{"compound": "decomposition of adsorbed CHCCHCHC to adsorbed CHCHC and adsorbed CHC on the Ir(100) surface", "method": "optB88-vdW//rev-vdW-DF2", "remark": "not checked against measurements", "ΔE of reaction with adsorbates at infinite separation [eV]": 0.35}